DFT results

Task: estimate the HSE result for a neutral Ge vacancy defect in BaMg<sub>4</sub>Ge<sub>2</sub>Si in P4/mmm (supercell size: 32 atoms, reference: pure elements) (remark: doubtful: it includes the strain energy of another functional's geometry).
Answer: energy of formation 1.94 eV

Q: What does r²SCAN give for a neutral W-on-Ta antisite in Ta3W in R-3m (32-atom cell, W-rich)?
A: The energy of formation is -0.23 eV.